{"compound": "β-silicon nitride", "space_group": "#176", "system": "Rhᵢ, q = 0, S = 1/2, approximately C1 symmetry", "method": "DD-PBE0 on HSE06 geometries", "net spin on all the N atoms [electrons]": 0.13, "net spin on all the Rh atoms [electrons]": 0.88, "net spin on all the Si atoms [electrons]": -0.01}